At the MGGAC level, Hf incorporated on the Nb sublattice in Mo5Nb2Ta (I4/mmm) (1-in-8 replacement) shows a DOS near EF (about ±0.4 eV) of 0.606 states/eV per atom.

According to HSE06, Au incorporated on the Pd sublattice (4-fold site) in Pd2Si (P31m) (1-in-18 replacement) has a DOS near EF (about ±0.4 eV) of 0.138 states/eV per atom.

According to PBEsol, As4Ni3PdZr3 (Pm) has a DOS near EF (about ±0.4 eV) of 0.391 states/eV per atom.

According to PBEsol, Al2Co5Ni (Amm2) has a DOS near EF (about ±0.4 eV) of 1.225 states/eV per atom, a spin polarization near the Fermi level of -60.35 % and a largest atomic spin magnetic moment of 1.281 μB.

According to r²SCAN, Ga incorporated on the Au sublattice (site 3 of 3) in Au5Pd2Zn (Pbam) (1-in-20 replacement) has a DOS near EF (about ±0.4 eV) of 0.240 states/eV per atom.

According to WC, F incorporated on the N sublattice in anti-NiAs-type NNb (x_F = 25%) has a DOS near EF (about ±0.4 eV) of 0.542 states/eV per atom.

At the HSE06 level, La substituting for Ba in BaPt2Ga2 (I4/mmm) (1 in 5) shows a DOS near EF (about ±0.4 eV) of 0.482 states/eV per atom.

According to r²SCAN+D4, Ag5Cu2 (I4/mmm) has a DOS near EF (about ±0.4 eV) of 0.270 states/eV per atom.

According to LDA, Lu substituting for Sn (10-fold site) in Pt2Sn3 (P63/mmc) (16.7% Lu) has a DOS near EF (about ±0.4 eV) of 0.286 states/eV per atom.

At the r²SCAN+SOC level, La2RuN3 (Immm) shows a DOS near EF (about ±0.4 eV) of 0.646 states/eV per atom.

At the PBEsol level, AlMnRe (I4mm) (remark: doubtful: it relaxed to a cell whose proportions differ from the given one's by over 8%) shows a DOS near EF (about ±0.4 eV) of 0.575 states/eV per atom and an alloy formation enthalpy from the I4/mmm parent compounds Mn2Al and Re2Al of 2.14 meV/atom.

At the r²SCAN level, CaSn4Sr2Zn3 (C222) shows a DOS near EF (about ±0.4 eV) of 0.241 states/eV per atom.

According to r²SCAN+SOC, Pt3Sr2Zn6 (P-62m) has a DOS near EF (about ±0.4 eV) of 0.365 states/eV per atom.

According to HSE03, Ti2Pt2Pd (P4/mbm) has a DOS near EF (about ±0.4 eV) of 0.432 states/eV per atom.

According to HSE06, Ta2NbSi2 (P4/mbm) has a DOS near EF (about ±0.4 eV) of 0.423 states/eV per atom.

According to vdW-DF2, Ag incorporated on the Cu sublattice in BaBiCu (P-6m2) (1-in-8 replacement) has a DOS near EF (about ±0.4 eV) of 0.294 states/eV per atom.